β-Ga2O3 (space group C2/m, No. 12), defect pair of zinc at the gallium position and lithium at the gallium position, charge 0, spin 1/2, on the Ga site with 4 O at a mean 1.84 Å and the Ga site with 4 O at a mean 1.84 Å, about C1 symmetry, nucleus: O with 2 Ga at 1.85 to 1.96 Å and 1 Zn at 1.94 Å, 2.28 Å from the atom with the most spin by r2SCAN on HSE06 geometries (remark: in a test radical the isotropic part was over 25% off the all-electron value) → isotropic ¹⁷O hyperfine coupling a -90.1 MHz, axial ¹⁷O hyperfine coupling b (A∥ = a + 2b) -55.6 MHz
monoclinic HfO2 (space group P21/c), vanadium (V, which isn't a vacancy) on Hf's site, charge -2, spin 3/2, about C1 symmetry, nucleus: O with 3 Hf at 2.09 to 2.21 Å and 1 V at 2.28 Å, 2.28 Å from the atom with the most spin by DD-PBE0 on HSE06 geometries → isotropic ¹⁷O hyperfine coupling a -1.82 MHz, axial ¹⁷O hyperfine coupling b (A∥ = a + 2b) 0.59 MHz, quadrupole coupling eQVzz/h of ¹⁷O 0.41 MHz, net spin on the atom (in its Voronoi cell) 0.032 electrons
alpha-quartz SiO2, potassium interstitial defect, charge 0, spin 1/2, about C1 symmetry, nucleus: O with 2 Si at 1.61 to 1.74 Å and 1 K at 2.40 Å, 1.74 Å from the atom with the most spin by DD-PBE0 on HSE06 geometries (remark: this charge is never the stable one) → isotropic ¹⁷O hyperfine coupling a -31.5 MHz, axial ¹⁷O hyperfine coupling b (A∥ = a + 2b) -2.62 MHz, quadrupole coupling eQVzz/h of ¹⁷O -6.36 MHz, net spin on the atom (in its Voronoi cell) 0.023 electrons
θ-Al2O3 (space group C2/m, No. 12), defect pair of a hydrogen interstitial defect and gallium at the aluminum position, charge 0, spin 1/2, on the Al site with 4 O at a mean 1.77 Å, about C1 symmetry, nucleus: O with 1 Ga at 1.89 Å and 3 Al at 1.93 to 1.98 Å, 2.28 Å from the atom with the most spin by PBEsol on HSE06 geometries (remark: this charge is never the stable one) → isotropic ¹⁷O hyperfine coupling a -34.9 MHz, axial ¹⁷O hyperfine coupling b (A∥ = a + 2b) -6.76 MHz, quadrupole coupling eQVzz/h of ¹⁷O -2.27 MHz, net spin on the atom (in its Voronoi cell) 0.041 electrons
zircon-type ZrSiO4, aluminum at the silicon position, charge +1, spin 1, about C2 symmetry, nucleus: O with 1 Si at 1.63 Å and 2 Zr at 2.12 to 2.34 Å, 2.79 Å from the atom with the most spin, mean of 2 alike by PBEsol on HSE06 geometries (remark: a lower, rearranged state exists; not a gapped ground state in this method) → isotropic ¹⁷O hyperfine coupling a -1.29 MHz, axial ¹⁷O hyperfine coupling b (A∥ = a + 2b) -2.16 MHz, quadrupole coupling eQVzz/h of ¹⁷O 2.28 MHz, net spin on the atom (in its Voronoi cell) 0.037 electrons
ordered Hf0.5Zr0.5O2 (space group Pc, No. 7), defect pair of an oxygen interstitial and silicon at the hafnium position, polar orthorhombic phase, Hf and Zr in alternate (001) planes, charge -1, spin 1/2, about C1 symmetry, nucleus: O with 1 Si at 1.76 Å, 1 Hf at 2.18 Å and 1 Zr at 2.37 Å, 2.49 Å from the atom with the most spin by HSE06 (remark: this charge is never the stable one) → isotropic ¹⁷O hyperfine coupling a -11.2 MHz, axial ¹⁷O hyperfine coupling b (A∥ = a + 2b) -6.24 MHz, quadrupole coupling eQVzz/h of ¹⁷O -4.19 MHz, field-gradient asymmetry η 0.71, net spin on the atom (in its Voronoi cell) 0.035 electrons, net s spin on the atom (in its PAW sphere) 0.002 electrons
rutile GeO2 (space group P4_2/mnm, No. 136), defect pair of the germanium vacancy and silicon at the germanium position, charge -2, spin 1, about C1 symmetry, nucleus: O with 1 Si at 1.80 Å and 2 Ge at 1.90 to 1.96 Å, 6.33 Å from the atom with the most spin by PBEsol on HSE06 geometries → isotropic ¹⁷O hyperfine coupling a -9.49 MHz, axial ¹⁷O hyperfine coupling b (A∥ = a + 2b) -12.5 MHz, quadrupole coupling eQVzz/h of ¹⁷O 5.08 MHz, net spin on the atom (in its Voronoi cell) 0.149 electrons
rutile SnO2, defect pair of nitrogen at the oxygen position and nitrogen at the oxygen position, charge 0, spin 1, about C2h symmetry, nucleus: O with 3 Sn at 2.06 to 2.07 Å, 2.93 Å from the atom with the most spin, mean of 4 alike by r2SCAN on HSE06 geometries (remark: in a test radical the isotropic part was over 25% off the all-electron value) → isotropic ¹⁷O hyperfine coupling a -1.46 MHz, axial ¹⁷O hyperfine coupling b (A∥ = a + 2b) -1.47 MHz